{"compound": "glassy InGaZnO₄", "system": "In atom (neighbours O at 2.08, 2.10, 2.13, 2.15 and 2.16 Å; nearest metal Zn at 2.94 Å; 4.05 Å from the defect) at interstitial H (charge 0; as H on metal; nearest metals Zn at 1.6 Å, In at 2.0 Å, Zn at 2.5 Å, Zn at 2.7 Å and Ga at 3.0 Å)", "method": "LAK on r2SCAN geometries", "remark": "a learned potential made the glass; the structure isn't a minimum in HSE06; this form is never the stable one in HSE06", "s-orbital spin population in the atom's PAW sphere [electrons]": -0.002, "p-orbital spin population in the atom's PAW sphere [electrons]": -0.001, "net spin of d character in the atom's projector augmented-wave sphere [electrons]": 0.001}
{"compound": "gas-phase reaction e + Hf(SiH₃)₄ → SiH₃⁺ + Hf(SiH₃)₃ + 2e", "method": "B2GP-PLYP-D3(BJ)//ωB97X-D3(BJ)", "remark": "not checked against measurements", "thermodynamic threshold (T = 0 K) [eV]": 10.60}
{"compound": "a free-standing (110) film of 8 cation layers cut from polar orthorhombic (Pca21) ZrO2", "system": "polar axis c, with 3 H2O taken up on each face per 37 Å² cell", "method": "r2SCAN+rVV10", "remark": "not checked against measurements", "surface stress along the 5.08 Å cell edge (tensile positive) [N/m]": -0.36, "transverse surface stress (90° to the 5.08 Å cell axis, tensile > 0) [N/m]": -0.49, "shear surface stress along the 5.08 Å cell edge (absolute value) [N/m]": 0.00}
{"compound": "Tl segregated at the Σ7 (321)[1̄11] symmetric tilt grain boundary in fcc Au", "system": "one segregated atom for every 0.95 nm² of boundary", "method": "r2SCAN", "remark": "this method missed its lab check", "min E_seg vs. substitutional solute in bulk Au (E_seg < 0: segregation favored) [eV]": -0.49}
{"compound": "H interstitial in an amorphous In-Zn mixed oxide (In:Zn = 1:1 by moles of metal)", "system": "charge +1, hydroxyl O bonded to In at 2.15, 2.16 and 2.64 Å, next O at 2.42 Å from H", "method": "r2SCAN", "remark": "a learned potential made the glass; this method's wavenumbers just missed their lab check", "harmonic O–H stretch wavenumber [1/cm]": 3686, "d(O–H) [Å]": 0.970, "q_Bader(H) [e]": 0.58}
{"compound": "single zirconium adatom on suspended monolayer MoTe₂ (1H polytype) without defects", "method": "rev-vdW-DF2 on r2SCAN+rVV10 geometries", "remark": "not checked against measurements; the top is a crossing of two electronic states; assumes that the spin changes freely", "through-sheet diffusion barrier from the deepest site [eV]": 3.53}
{"compound": "gaseous NbI3", "system": "name: niobium triiodide", "method": "binary-encounter-Bethe (BEB) theory on Hartree-Fock orbitals with an ωB97M-V threshold", "remark": "not checked against measurements; its ionization threshold is unsure; Hartree-Fock's electronic state may differ from DFT's", "Maxwellian EII rate coefficient at kT_e = 2 eV [m³/s]": 1e-15, "Maxwellian EII rate coefficient at kT_e = 3 eV [m³/s]": 7.2e-15, "Maxwellian EII rate coefficient at kT_e = 5 eV [m³/s]": 4e-14, "Maxwellian EII rate coefficient at kT_e = 10 eV [m³/s]": 1.7e-13}
{"compound": "gaseous YI3⁻", "system": "doublet, anion of: yttrium triiodide", "method": "ωB97X-D3(BJ)", "centre-to-ligand Y–I distance [Å]": 2.845, "angle between two Y–I bonds [°]": 120}
{"compound": "gaseous HfCl(OMe)2", "system": "name: chlorodimethoxohafnium", "method": "ωB97X-D3(BJ)", "zero-point energy correction [eV]": 2.291}
{"compound": "gaseous InMe(hfac)", "system": "name: (hexafluoroacetylacetonato)(methyl)indium", "method": "B2GP-PLYP-D3(BJ)//ωB97X-D3(BJ)", "remark": "not checked against measurements", "vertical ionization energy [eV]": 7.85, "adiabatic ionization energy (AIE) [eV]": 6.67, "vertical EA [eV]": 1.69, "EA_ad [eV]": 2.35, "vertical detachment energy of the anion [eV]": 2.88}
{"compound": "AlN₂Ti", "space_group": "I4₁/amd", "system": "Fᵢ migration, kick-out configuration with F in place of N at the energy minimum, transport along the fastest axis [001]", "method": "RPBE + harmonic transition-state theory on rescaled r2SCAN geometries and vibrations", "remark": "not checked against measurements; most of the impurity would be trapped at vacancies, so a measured diffusivity would be lower; reaching this path from the most stable site may cost more", "common logarithm of the diffusion constant in m² s⁻¹ at 100 °C": -21.5, "common logarithm of the diffusion constant in m² s⁻¹ at 400 °C": -15.2, "common logarithm of the diffusion constant in m² s⁻¹ at 800 °C": -12.1, "Arrhenius activation energy E_a of diffusion at 400 °C [eV]": 1.05, "log10 D_0 (D_0 in m²/s, T = 400 °C)": -7.4}
{"compound": "monoclinic P21/c Hf₀.₅Zr₀.₅O₂ with 6.25% cation-site La doping and 1.56% of O sites vacant for charge compensation", "system": "film constrained in plane to the (111) net of the polar phase, biaxially strained by -3%, own lowest-energy orientation, alloy modeled by one Hf₁₅Zr₁₅La₂O₆₃ SQS", "method": "LDA", "remark": "not checked against measurements", "shortest pseudocubic lattice parameter [Å]": 5.068, "median of the three pseudocubic lattice parameters [Å]": 5.101, "longest pseudocubic axis [Å]": 5.180}
{"compound": "gaseous GeCl4(PMe3)", "system": "name: tetrachloro(trimethylphosphine)germanium", "method": "ωB97X-D3(BJ)", "minimum center–ligand bond length r(Ge–Cl) [Å]": 2.183, "longest center-to-ligand Ge–Cl distance [Å]": 2.193, "d(Ge–P) [Å]": 2.419, "minimum bond angle θ(Cl–Ge–Cl) [°]": 94, "maximum Cl-Ge-Cl angle [°]": 120, "minimum Cl-Ge-P angle [°]": 86}
{"compound": "RuCl(CO)₂_ads → Ru(CO)₂_ads + Cl_ads step on the Ru/Si-terminated surface of CsCl-type RuSi(110)", "method": "optB88-vdW//rev-vdW-DF2", "remark": "the same calculation in rev-vdW-DF2 missed its lab check; the saddle is mainly another motion than the bond's breaking", "energy barrier for the surface reaction from the adsorbed initial state [eV]": 0.33}
{"compound": "Ru(0001) surface with a 1/4 ML p(2×2) oxygen adlayer in hcp hollow sites", "system": "surface O atom (bonded to 3 Ru, and to Al of the adsorbate; 0.1 Å above the adsorbate-free surface's top heavy atom) beside intact adsorbed AlMe3, areal coverage of 0.99 per square nanometer", "method": "r2SCAN+rVV10", "remark": "partly dissociated, with a bond stretched by over 18%; at best metastable, as a reacted form is lower", "length of the shortest oxygen–ruthenium bond [Å]": 2.02, "longest O–Ru bond [Å]": 2.15, "surface–adsorbate O–Al bond length [Å]": 1.86}
{"compound": "a-InGaO (In:Ga = 3:1)", "system": "O atom (bonded to 3 Ga; 3.65 Å from the defect) at an O vacancy holding two H (charge 0; as two H on metals; the missing O was bonded to 2 In and 2 Ga; nearest metals Ga at 2.1 Å, In at 2.1 Å, Ga at 2.2 Å, In at 2.5 Å and Ga at 3.3 Å)", "method": "LAK on r2SCAN geometries", "remark": "such values missed their lab check; a learned potential made the glass", "¹⁷O C_Q [MHz]": 3.09}
{"compound": "Al₃Ti", "space_group": "I4/mmm", "system": "Au on the Ti site (Au_Ti), element-rich limits at μ_i = μ_i(pure element) or where a vacancy formation energy reaches zero, other compounds neglected", "method": "optB86b-vdW on r2SCAN geometries", "remark": "not checked against measurements", "heat of solution of bulk gold at the Ti-rich limit [eV]": 1.52, "heat of solution of bulk gold at the Al-rich limit [eV]": -0.09}
{"compound": "formation of SiF₃(NH₂) and Si(OH)₄ from H₂O and Si(OH)₃(NHSiF₃) in aqueous solution", "system": "1 M undissociated species in pure water, implicit solvent only", "method": "LC-ωPBE-D3(BJ)/SMD//B3LYP-D4", "remark": "checked against only a few measurements", "reaction free energy at 25 °C [kJ/mol]": -42.2}
{"compound": "zinc-blende BP", "space_group": "F4̄3m", "system": "O on the P site (O_P), off-centre O configuration, q = -1, n_def = 1 × 10^20 cm^-3, phonon–electron scattering omitted", "method": "r2SCAN + T-matrix and Boltzmann transport", "remark": "this method missed its lab check on dopants that give free carriers", "avg. phonon-defect relaxation rate 1/τ_def (f = 1.5 THz) [ns⁻¹]": 0.18, "avg. phonon-defect relaxation rate 1/τ_def (f = 2 THz) [ns⁻¹]": 0.62, "avg. phonon-defect relaxation rate 1/τ_def (f = 3 THz) [ns⁻¹]": 3.9, "avg. phonon-defect relaxation rate 1/τ_def (f = 4 THz) [ns⁻¹]": 19, "avg. phonon-defect relaxation rate 1/τ_def (f = 6 THz) [ns⁻¹]": 190, "avg. phonon-defect relaxation rate 1/τ_def (f = 8 THz) [ns⁻¹]": 120}
{"compound": "4H-CSi", "system": "Co on the Si site (Co_Si), 4H polytype, charge 0, spin 1/2, on the hexagonal site of Si, about Cs symmetry, nucleus: C with 3 Si at 1.88 to 1.90 Å and 1 Co at 1.93 Å, 1.93 Å from the atom with the most spin", "method": "PBEsol on HSE06 geometries", "remark": "may be spin-contaminated", "¹³C isotropic hyperfine parameter a_iso [MHz]": -7.59, "b(¹³C) (where A∥ = a + 2b) [MHz]": -2.40, "Voronoi atomic spin population ρ [electrons]": 0.004}
{"compound": "Ir(111), with a quarter layer of O in fcc hollows (2×2)", "system": "Ga atom (bonded to 3 C, and to O of the surface) of intact adsorbed GaEt3, coverage 0.98 per nm²", "method": "PBEsol ΔSCF on r2SCAN+rVV10 geometries", "remark": "its lab check passed, but had no case like this; its calibration, in a metal, may not carry over; at best metastable, as a reacted form is lower", "Ga 2p3/2 binding energy (referenced to the Fermi level, calibrated to one measured line) [eV]": 1115.48}
{"compound": "gaseous HfCl3(NCO)", "system": "name: trichloro(isocyanato)hafnium", "method": "ωB97X-D3(BJ)", "centre-to-ligand Hf–Cl distance [Å]": 2.321, "d(Hf–N) [Å]": 2.005, "angle between two Hf–Cl bonds [°]": 110, "bond angle ∠(Cl–Hf–N) [°]": 109}
{"compound": "C40 VSi2(0001) / 7 atomic planes of N-terminated rock-salt TiN(111) / C40 VSi2(0001) junction", "system": "bottom-up layer order, 3:7:3 surface meshes in the common cell, largest strain 0.6%, in-plane misorientation of close-packed rows 18° between layers 1 and 2 and 18° between layers 2 and 3", "method": "PBEsol + Landauer transport", "remark": "the same calculation in r2SCAN missed its lab check on sharp joins of pure metals; an idealized interface; its magnetic state is unsure; a lower structure may exist", "resistance-area product [fΩ m²]": 5.32, "mean probability of electron backscattering at the interface [%]": 69.7, "conductance per area from the Landauer formula [×10¹⁵ S/m²]": 0.1310}
{"compound": "α-cristobalite SiO2(101) with 4.9 Cl per nm²", "system": "surface O atom (bonded to 2 Si; 2.3 Å below the surface's top heavy atom; one of 8 alike)", "method": "r2SCAN on r2SCAN+rVV10 geometries", "ground-state Bader charge of O [e]": -1.62, "Q_Bader of O (final state, incl. core-hole charge) [e]": -0.90}
{"compound": "a single Mo adatom on W(110) with Ir in a quarter of its top layer", "method": "r2SCAN+rVV10", "remark": "the added element's arrangement is assumed", "shortest adatom–W bond length at the saddle point of the hop with the lowest activation energy [Å]": 2.32, "saddle-point height over the outermost atom of the clean surface, lowest-energy hopping path [Å]": 1.83, "QTAIM (Bader) charge at the saddle point of the lowest-barrier hop [e]": 0.06, "magnitude of the adatom's Hirshfeld magnetic moment (spin only) at the easiest hop's transition state [μ_B]": 0.00}
{"compound": "dissociation of Al(N(CH₃)₂)F* into AlF* and N(CH₃)₂* on Al/Ni-terminated NiAl(110)", "method": "rev-vdW-DF2", "Al–N distance in the transition state, breaking bond [Å]": 2.85, "ν‡ (magnitude of the imaginary frequency, fixed slab) [1/cm]": 131, "net Bader charge of the adsorbate at the transition state [e]": 0.04, "ZPE(TS) − ZPE(reactant state) [eV]": -0.04}
{"compound": "glassy Ga₂O₃", "system": "O atom (neighbours Ga at 1.84 Å (which has 4 O), Ga at 1.86 Å (4 O), Ga at 2.03 Å (5 O)), defect-free, melt-quenched sample 1, broadened by 1 eV, energy scale aligned to the experimental peak of ZnO", "method": "LAK with a full core hole on r2SCAN geometries", "remark": "not checked against measurements; a learned potential made the glass", "O K-edge XAS peak cross-section (1st of 3 peaks) [Mb]": 1.10, "O K-edge XAS intensity at the top of peak 2 of 3 (as a cross section) [Mb]": 0.75, "absolute height of the 3rd of 3 oxygen K-edge absorption peaks [Mb]": 0.43}
{"compound": "amorphous Si₃N₄ film surface with NH₂ and NH site densities of 4.3 and 4.3 nm⁻², respectively", "system": "reaction [C6H4N3]* + Ru(EtCp)2 → EtCp* + [C6H4N3]Ru(EtCp) (Ru(EtCp)2 = bis(ethylcyclopentadienyl)ruthenium) at a full inhibitor layer of benzotriazole (bound by benzotriazole + NH2* → C6H4N3* + NH3; 3.4 per nm²), less one molecule per cell,, 1.16 nm² periodic slab model", "method": "HSE06-D3(BJ)//r2SCAN+rVV10", "remark": "not checked against measurements; from a constrained structure, not a true saddle; its edge-sharing tetrahedra may be unusually reactive; one patch of a glass that a learned potential made; the slab has a lower form", "saddle-point energy relative to the isolated reactants [eV]": 4.55, "transition-state energy relative to the adsorbed state [eV]": 5.67}
{"compound": "gaseous MoCpH(CO)3", "method": "PBE0-D3(BJ)", "dipole moment of the molecule, μ [D]": 4.08, "ε_HOMO [eV]": -6.60, "computed frontier orbital energy gap [eV]": 5.54, "E_ZPVE [kJ/mol]": 308.8, "standard molar entropy at 298 K [J/(mol K)]": 453, "harmonic IR peak position of the most intense band [1/cm]": 2051}
{"compound": "decomposition of chemisorbed or physisorbed AlH₂I to surface-bound AlHI and H on Al/Sc-terminated Al₃Sc(111)", "method": "RPBE//rev-vdW-DF2", "remark": "this method puts whole depositions too far uphill", "reaction energy for separately adsorbed reactants and products [eV]": -0.53}
{"compound": "bare Ru(0001) versus hydroxylated monoclinic ZrO2(-111), with 4.5 bridging OH per nm²", "system": "initial uptake of tricarbonyl(trimethylenemethane)ruthenium after the inhibitor 3-hexyne (100 Pa; a full layer wherever it stays), precursor at 10 Pa", "method": "transition-state theory on r2SCAN+rVV10 (no better than guessing on published processes)", "remark": "this method missed its lab check on sticking probabilities; first steps on ideal surfaces, not a film's selectivity; the limits are for a further step that takes 1 s or no time; this approach missed its lab check on selectivity; uptake on Ru(0001) is rough; uptake on ZrO2 is rough", "lower limit of the common logarithm of the Ru(0001)-to-ZrO₂ uptake-rate ratio at 150 °C": -16.3, "lower limit of the common logarithm of the Ru(0001)-to-ZrO₂ uptake-rate ratio at 250 °C": -13.2, "lower limit of the common logarithm of the Ru(0001)-to-ZrO₂ uptake-rate ratio at 350 °C": -11.1, "upper limit of the log10 uptake-rate ratio Ru(0001)/ZrO₂ at 150 °C": -11.0, "upper limit of the log10 uptake-rate ratio Ru(0001)/ZrO₂ at 250 °C": -6.5, "upper limit of the log10 uptake-rate ratio Ru(0001)/ZrO₂ at 350 °C": -5.5}
{"compound": "BF₃ on a fluorinated rutile TiO₂(110) slab with 5.2 terminal and 5.2 bridging F per square nanometre", "system": "not dissociated, surface concentration 0.87E14 cm-2", "method": "rev-vdW-DF2//r2SCAN+rVV10", "remark": "not checked against measurements; depends on the slab's thickness; the surface is metastable, as it has a lower form", "adsorption energy (negative if bound) [eV]": -0.20}